Computed values

YAgSi [Pnma]
functional: r²SCAN
volume per atom: 20 Å3/atom

Zr₂CoGa₃, film, in (101̄0) orientation,, ca. 9 Å thick, in the ordered crystal's own setting, outermost Ga sites occupied by Sn
functional: BEEF-vdW
D(E) averaged from about 0.2 eV below to about 0.2 eV above EF: 0.953 states/eV per atom

SnMoTe₄ [P6̄m2], neutral Te_Sn, 24-atom cell, chemical potentials of the pure elements
functional: MS-PBEl
remark: doubtful: it includes the strain energy of another functional's geometry
formation energy E_f: 0.3 eV

Ta₂W₃Mo₄ (112̄0) surface [P3̄m1], 6.7 Å thick
functional: HSE06
D(E) averaged from about 0.2 eV below to about 0.2 eV above EF: 0.704 states/eV per atom

Pb₅Sn₂Se₇ [Immm], neutral V_Se (site 3 of 4), 28-atom cell, chemical potentials of the pure elements
functional: PBEsol
formation energy E_f: 2.2 eV

alpha-PbCl2-type manganese(II) fluoride (001) surface, 13.7 Å thick
functional: HSE06
remark: not the ground state
net magnetic moment μ: 1.7 μB/atom

LaOsGe₃ (100) surface [I4mm], 17.7 Å thick
functional: PBEsol
surface formation energy: 1.3 J m⁻²

lanthanum tantalate [P2/c]
functional: BLYP
remark: doubtful: it includes the strain energy of another functional's geometry
E_form: -3.4 eV per atom